DFT results

Within SCAN+rVV10, Ta substituting for Nb (site 5 of 5) in ordered NbAs0.5P0.5 [C2] (1 in 16) (remark: doubtful: it includes the strain energy of another functional's geometry) is found to have a substitution energy of 0.33 eV.
Si substituting for Se (site 1 of 2) in Se2Ta [Cm] (1 in 24) was studied in rVV10, where its substitution energy equals 2.04 eV.